DFT results

Formula & System & Functional & Remark & Thermodynamic threshold (T = 0 K) [eV] \\
\hline
dissociative attachment of a free electron to CF$_{3}$CH$_{2}$CF$_{3}$ (gas phase, products CF$_{3}$CH$_{2}$CF$_{2}$⁻ and F) & parent molecule: 1,1,1,3,3,3-hexafluoropropane & CCSD(T)//ωB97X-D3(BJ) & not checked against measurements & 4.00 \\
ionizing collision of an electron with a free PbI$_{3}$ molecule producing PbI$_{2}$ + I⁺ + 2e & - & ωB97M-V//ωB97X-D3(BJ) & not checked against measurements & 10.83 \\
ionizing collision of an electron with a free SnO(OH)$_{2}$ molecule producing Sn(OH)$_{2}$ + O⁺ + 2e & - & CCSD(T)//ωB97X-D3(BJ) & not checked against measurements & 15.99 \\
polar dissociation of an isolated HfFCl$_{2}$ molecule to HfCl$_{2}$⁺ and F⁻ by electron impact & - & CCSD(T)//ωB97X-D3(BJ) & not checked against measurements & 11.01 \\